{"formula": "amorphous multicomponent oxide with In, Ga and Zn cations in a mole ratio of 2:2:1", "case": "O atom (neighbours Ga at 1.89 Å (which has 4 O), In at 2.12 Å (6 O), In at 2.31 Å (5 O)), sample 1, generated by quenching, no defect introduced, smeared by 1 eV, energy axis anchored to the peak position measured for ZnO", "xc": "r2SCAN with half a core hole", "remark": "such values missed their lab check; a learned potential made the glass", "O K-edge absorption onset at a cross section of 0.25 Mb [eV]": 531.76, "center of gravity of the O K-edge absorption from 528 to 548 eV [eV]": 538.13, "X-ray absorption peak energy E_p (O K edge, 1st of 2 peaks) [eV]": 533.9, "O K-edge absorption peak energy (2nd of 2 peaks) [eV]": 537.0}
{"formula": "free-standing HfO2 slab (parent phase: polar orthorhombic Pca21, orientation: (001), cation layers: 6)", "case": "NH-for-O substitution on both sides, 1 per side per 26 Å² cell, polar c-axis, sides named by the as-cut polarization direction", "xc": "HSE06 on r2SCAN+rVV10 geometries", "remark": "not checked against measurements; the film left that phase as it relaxed, and what it became depends on the search", "surface excess energy per unit area, averaged over the top and bottom surfaces and referenced to the crystal and free NH3 and H2O at 0 K [J/m^2]": 2.017, "energy with respect to the bulk monoclinic (P21/c) phase and isolated NH3 and H2O molecules at 0 K [meV per cation]": 622.2}
{"formula": "amorphous In-Ga-Zn oxide (In:Ga:Zn = 1:1:2)", "case": "O atom (bonded to 1 In and 2 Ga; 3.35 Å from the defect) at an O vacancy (charge +2; the missing O was bonded to 1 In, 1 Ga and 2 Zn; nearest metals Zn at 2.4 Å, Zn at 2.4 Å, Ga at 2.6 Å, Zn at 3.3 Å and Ga at 3.4 Å)", "xc": "LAK on r2SCAN geometries", "remark": "such values missed their lab check; a learned potential made the glass; includes a lasting rearrangement of the glass", "¹⁷O quadrupolar coupling constant C_Q [MHz]": 4.45}
{"formula": "Mn adatom on freestanding 1T-PtSe2 (monolayer) with an isolated Pt vacancy", "case": "deposited from above, final relaxed position", "xc": "r2SCAN+rVV10", "remark": "the atom pulls one of the sheet's from its place", "Q_B(Mn) [e]": 1.17, "Hirshfeld magnetic moment of Mn [μB]": 3.31, "total spin magnetic moment [μB]": 3, "minimum Mn–Se separation [Å]": 2.50}
{"formula": "a-SiO2 surface with an areal OH density of 4.1 × 10¹⁴ cm⁻²", "case": "reaction O-H* + GaMe3 → O-GaMe2* + CH4 (first ligand exchange), A_cell = 1.45 nm²", "xc": "HSE06-D3(BJ)//r2SCAN+rVV10", "remark": "one patch of a glass that a learned potential made", "calculated electronic gap of the thin slab model with its surface states prior to the reaction step [eV]": 7.32, "E_HOMO − E_vac of the slab before the reaction step [eV]": -9.10, "energy of the slab's lowest unoccupied state relative to the vacuum level before reaction [eV]": -1.78, "calculated thin-slab band gap with surface states for the product surface after any gaseous product has desorbed [eV]": 6.08, "ε_HOMO of the product slab relative to the vacuum level after removal of any volatile product [eV]": -7.63, "slab LUMO energy relative to vacuum after the reaction step (any gaseous product removed) [eV]": -1.55}
{"formula": "Al2O3/As-terminated In0.5Ga0.5As(001)", "case": "O atom (bonded to 2 Al at 1.71 to 1.76 Å with an angle of 150°; 2.1 Å into the amorphous Al2O3 from the interface) in a stack", "xc": "HSE", "remark": "one small model of the interface; the alloy is an ordered stand-in", "O IAO charge (ground state) [e]": -0.93}
{"formula": "amorphous multicomponent oxide with In, Ga and Zn cations in a mole ratio of 4:1:1", "case": "O atom (neighbours Ga at 1.92 Å (which has 4 O), Ga at 1.96 Å (5 O), Zn at 1.99 Å (4 O), In at 2.27 Å (6 O)), defect-free, melt-quenched sample 4", "xc": "r²SCAN", "remark": "not checked against measurements; a learned potential made the glass", "O 1s BE shift (initial state only) vs. mean O BE of the defect-free film [eV]": 0.46}
{"formula": "β-Si3N4(0001) with 6.0 NH2 and 6.0 NH per nm²", "case": "reaction N-SiH2(NEt2)* + N → N-SiH2(NEtCHMe)* + NH (hydrogen abstraction by a radical; following N-H* + SiH2(NEt2)2 → N-SiH2(NEt2)* + HNEt2; the grafted Si is bonded to one NH of the surface), 1.50 nm² cell", "xc": "transition-state theory on RPBE//r2SCAN+rVV10", "remark": "not checked against measurements", "log10 of the pseudo-first-order rate constant (s⁻¹) for reaction of a free site with the gas at 1 Torr and 100 °C": 3.5, "log10 of the pseudo-first-order rate constant (s⁻¹) for reaction of a free site with the gas at 1 Torr and 200 °C": 3.8, "log10 of the pseudo-first-order rate constant (s⁻¹) for reaction of a free site with the gas at 1 Torr and 300 °C": 4.1, "log10 of the pseudo-first-order rate constant (s⁻¹) for reaction of a free site with the gas at 1 Torr and 400 °C": 4.3}
{"formula": "amorphous HfO2 on amorphous In3GaZn2O8", "case": "In atom (bonded to 5 O at 2.04 to 2.23 Å; 2.4 Å from the defect's centre; 2.5 Å into the amorphous In3GaZn2O8 from the interface) at an O vacancy (charge +2; 1.6 Å into the amorphous In3GaZn2O8 from the interface) in a stack", "xc": "r2SCAN ΔSCF on HSE06 geometries", "remark": "atoms' shifts narrowly missed their lab check; one small model of the interface; includes a wider rearrangement of the stack", "indium 3d binding energy minus its average over the interior of the amorphous In3GaZn2O8 lacking the defect [eV]": 0.47}
{"formula": "isolated neutral Tc–Ta atom pair", "case": "pair energy minus the sum of the isolated-atom energies, lowest state found", "xc": "scalar-relativistic PBE0", "remark": "not checked against measurements", "interatomic potential at 0.8 Å [eV]": 610.7, "interatomic potential at 0.9 Å [eV]": 357.0, "interatomic potential at 1 Å [eV]": 209.7}
{"formula": "a shorted capacitor of wurtzite AlN (0001) between Ti-ended TiC(111) electrodes", "case": "8 cation planes thick, rock-salt TiC strained to fit the film, abrupt single-domain model", "xc": "PBEsol in Quantum ESPRESSO on r2SCAN+rVV10 geometries", "remark": "not checked against measurements", "E_⊥ in the film (normal to the film plane, negative if opposing P) [MV/cm]": 4.2}
{"formula": "gaseous AsF3", "case": "name: arsenic trifluoride", "xc": "binary-encounter-Bethe (BEB) theory on Hartree-Fock orbitals with an ωB97M-V threshold", "remark": "not checked against measurements", "k_iz (Maxwellian, T_e = 2 eV) [m³/s]": 1.9e-17, "k_iz (Maxwellian, T_e = 3 eV) [m³/s]": 2.6e-16, "k_iz (Maxwellian, T_e = 5 eV) [m³/s]": 2.7e-15, "k_iz (Maxwellian, T_e = 10 eV) [m³/s]": 2.2e-14}
{"formula": "aqueous-phase scission of the aluminum–antimony bond in Al(OH)2(H2O)-SbH2 (a molecular model for AlSb) by HF", "case": "pathway with the entering group first bound to the metal, at 1 M etchant with 3 more explicit waters", "xc": "ωB97M-V/C-PCM//B3LYP-D4", "remark": "this method missed its lab check; the change with temperature is unreliable; the metal has fewer neighbors than in many solids, so may react far more easily than its film; the metal may hold too few waters; ωB97M-V's barriers on metals are below measured ones", "lg(k/s⁻¹) per bond from Eyring theory at 80 °C and c(etchant) = 1 mol/L": 6.6}
{"formula": "disordered RuO2 layer on Ru(0001), with 3.8 OH per nm² (a model of ruthenium's native oxide)", "case": "reaction O-H* + SiMe3(NMe2) → O-SiMe3* + HNMe2 (SiMe3(NMe2) = (dimethylamino)trimethylsilane), 1.57 nm² cell, gas at 10 Pa", "xc": "transition-state theory on optB88-vdW//r2SCAN+rVV10", "remark": "r2SCAN+rVV10 missed its lab check on sticking probabilities; a structure isn't fully relaxed; includes a change of the surface's moments; includes a rearrangement of the surface; its electronic state is in doubt; one patch of a glass that a learned potential made; other bonds change too; with estimated vibrations", "Arrhenius activation energy at 250 °C, relative to the adsorbed state [eV]": 0.91, "log k (base 10, k in s⁻¹) for the surface reaction from the adsorbed state at 250 °C": 6.2}
{"formula": "perovskite-structured BaTiO3 with 1 vacancy on the Ti sublattice and 2 on the O sublattice per 8 f.u.", "case": "most stable configuration found, fully relaxed, monoclinic Cm, pseudocubic a ≤ b ≤ c", "xc": "r2SCAN+rVV10", "remark": "this method missed its lab check; the cell is polar, so this may be a frozen ferroelectric's response", "soft-mode wavenumber along a [cm-1]": 135, "soft-mode frequency along the b axis [cm-1]": 135, "soft-mode frequency (E ∥ c) [cm-1]": 158, "fractional soft-mode contribution to ε_ion along a": 0.20, "soft-mode fraction of the ionic dielectric constant along b": 0.20, "soft-mode share of the c-axis lattice permittivity": 0.27}
{"formula": "a Ge dangling bond (backed by two Si and one Ge) near the interface of SiO2 on relaxed Si0.75Ge0.25(001)", "case": "1.4 Å into the Si0.75Ge0.25 from interface 1", "xc": "HSE", "remark": "one site in one model", "total spin magnetization in charge state 0 [μB]": 1, "Ge–Si bond length, the shortest bond of the Ge atom, in charge state 0 [Å]": 2.353, "IAO charge of the Ge atom, charge state 0 [e]": -0.04, "maximum on-site spin moment from Hirshfeld partitioning, on Ge, charge state 0 [μB]": 0.52}
{"formula": "gas-phase dissociative ionization e⁻ + CMe → C⁺ + CH3 + 2 e⁻", "xc": "ωB97M-V//ωB97X-D3(BJ)", "remark": "not checked against measurements", "thermodynamic threshold (T = 0 K) [eV]": 15.10}
{"formula": "RuSb", "sg": "Pnma", "case": "r2SCAN structure, axes b < a < c", "xc": "PBEsol + Boltzmann transport with a constant relaxation time", "remark": "the same calculation in r2SCAN missed its lab check on Hall coefficients for a constant mean free path; a component's sign depends on the scattering that is assumed", "weak-field ordinary Hall coefficient at 295 K with the magnetic field along the a axis [×10⁻¹⁰ m³/C]": 2.44, "ordinary Hall effect (OHE) coefficient in a weak b-axis magnetic field at 295 K (negative for electrons) [×10⁻¹⁰ m³/C]": -3.28, "ordinary weak-field Hall coefficient at 295 K with the field along the c axis (negative for electron-like carriers) [×10⁻¹⁰ m³/C]": 0.888, "ordinary R_H at 295 K (low-field limit, directional average, negative if electron-like) [×10⁻¹⁰ m³/C]": 0.015}
{"formula": "gaseous TeOF", "case": "name: fluorooxotellurium", "xc": "ωB97X-D3(BJ)", "distance between Te and O [Å]": 1.780, "distance between Te and F [Å]": 1.902, "bond angle ∠(F–Te–O) [°]": 102}
{"formula": "low-density amorphous InGaZnO4 (5.24 g/cm³)", "case": "O atom (bonded to 3 In; 3.56 Å from the defect) at an O vacancy (charge +2; the missing O was bonded to 1 In, 1 Ga and 2 Zn; nearest metals In at 2.3 Å, Zn at 2.4 Å, Zn at 2.5 Å, Ga at 2.8 Å and Zn at 3.4 Å)", "xc": "HSE06 on r2SCAN geometries", "remark": "such values missed their lab check; a learned potential made the glass", "¹⁷O quadrupolar coupling constant C_Q [MHz]": 6.93}
{"formula": "amorphous HfO2 on an amorphous InGaZn4O7 substrate", "case": "Hf atom (bonded to 6 O at 1.98 to 2.20 Å; 1.7 Å into the amorphous HfO2 from the interface) in a stack", "xc": "HSE", "remark": "one small model of the interface", "Hf IAO charge (ground state) [e]": 1.54}
{"formula": "hydrolysis of the In–P bond in the InP cluster model InCl2(H2O)-PH2 by H2O in aqueous solution", "case": "extra explicit H2O: 3, medium: pure water, reaction: hydrolysis", "xc": "ωB97M-V/C-PCM//B3LYP-D4", "remark": "this method missed its lab check; includes the metal's uptake of water; the metal may hold too few waters", "Gibbs free energy of the reactant complex relative to the separated reactants at 25 °C [kJ mol⁻¹]": 0.1, "G_rel of the first TS (H transfer) at 25 °C, referenced to the free reactants [kJ mol⁻¹]": 79.5, "free energy of the intermediate with respect to the isolated reactants at 25 °C (bond unbroken, no new group on the metal center except water) [kJ mol⁻¹]": 13.5, "Gibbs free energy of TS2 (In–P bond cleavage) relative to the separated reactants at 25 °C [kJ mol⁻¹]": 27.7, "Gibbs energy ΔG of the post-reactive complex relative to the reactants at infinite separation (25 °C) [kJ mol⁻¹]": 25.0}
{"formula": "zinc blende AlN with Yb on 16.7% of the cation sites", "case": "stress-free, one quasi-random Al40Yb8N48 cell", "xc": "r2SCAN+rVV10", "remark": "not checked against measurements", "cell parameter a [Å]": 4.492}
{"formula": "Br loss from MoO2Br2* to give MoO2Br* and Br* on the Si-terminated (112) facet of tetragonal-phase MoSi2 already carrying 12.1 O adatoms per nm²", "case": "slab cell with a surface area of 1.24 nm²", "xc": "harmonic transition-state theory on optB88-vdW//rev-vdW-DF2", "remark": "the same calculation in rev-vdW-DF2 missed its lab check on clean surfaces' barriers; the surface itself rearranges; the layer has a lower arrangement that the search missed; the layer rearranges into a higher form than its reference, and a lower one may exist; may include a further rebuilding of the surface", "log10 k_b (s⁻¹ per site, unit coverages) at 300 °C": -7.2}
{"formula": "bare W(110) surface", "case": "Cl atom (in Cl2Si; bonded to Si) of reacted Si2Cl6 (split into ClSi (on W), Cl2Si (on W) and 3 × Cl (on W)), θ = 0.88 nm⁻²", "xc": "RPBE ΔSCF on r2SCAN+rVV10 geometries", "remark": "its lab check passed, but had no case like this; other products may be lower", "Cl 2p3/2 core-level binding energy relative to E_F (calibrated against one experimental peak) [eV]": 198.89}
{"formula": "the gas-phase silylation InCl3 + SiHCl3 → In(SiCl3)Cl2 + HCl", "xc": "ωB97X-D3(BJ)", "molar reaction entropy Δ_rS at T = 298 K and p = 1 bar [J/(mol K)]": -6.1, "ΔZPE of reaction [kJ mol⁻¹]": -6.3}
{"formula": "hydroxylated (0001) surface of α-Al2O3 with a bridging OH density of 15.3 nm⁻²", "case": "reaction O-H* + ZrCp(NMe2)3 → O-Zr(C5H5)(NMe2)2* + HNMe2 (first ligand exchange), in-plane supercell area 1.37 nm²", "xc": "rev-vdW-DF2//r2SCAN+rVV10", "remark": "r2SCAN+rVV10 missed its lab check on barriers; includes a rearrangement after desorption", "overall kinetic barrier for reaction and desorption (largest cumulative climb between any state and a later one) [eV]": 1.09}
{"formula": "gaseous LaCp3⁺", "case": "doublet, cation of: tris(cyclopentadienyl)lanthanum", "xc": "ωB97X-D3(BJ)", "distance from the La centre to the nearest ligand C atom [Å]": 2.733, "maximum centre-to-ligand La–C distance [Å]": 2.931, "smallest Cp-La-Cp angle [degrees]": 115, "largest Cp-La-Cp angle [degrees]": 129}
{"formula": "TiSi(201) surface", "sg": "Pnma", "case": "outer planes as cut: Ti/Ti/TiSi/Si at depths of 0.0/0.1/0.7/1.3 Å, axes: 6.5 × 3.6 × 5.0 Å", "xc": "rev-vdW-DF2", "remark": "not checked against measurements", "vacuum work function [eV]": 3.67}
{"formula": "gaseous NH2OH⁺", "case": "doublet, cation of: hydroxylamine", "xc": "ωB97X-D3(BJ)", "net Hirshfeld charge on the OH fragment [e]": 0.35, "net Hirshfeld charge on the NH2 fragment [e]": 0.65, "Hirshfeld spin density on the OH group": 0.37, "Hirshfeld spin density on the NH2 group": 0.63}
{"formula": "isolated neutral B–Lu atom pair", "case": "for the lowest-energy unrestricted determinant found", "xc": "scalar-relativistic Hartree-Fock", "remark": "unlike r2SCAN's", "number of excess majority-spin electrons at a distance of 0.25 Å": 4, "number of excess majority-spin electrons at a distance of 1.5 Å": 2, "number of excess majority-spin electrons at a distance of 1.6 Å": 4, "number of excess majority-spin electrons at a distance of 2 Å": 4}
{"formula": "the gas-phase dissociative ionization e⁻ + ReS → Re + S⁺ + 2 e⁻", "xc": "B2GP-PLYP-D3(BJ)//ωB97X-D3(BJ)", "remark": "not checked against measurements; a ground state's spin is unsure", "thermodynamic threshold (T = 0 K) [eV]": 14.03}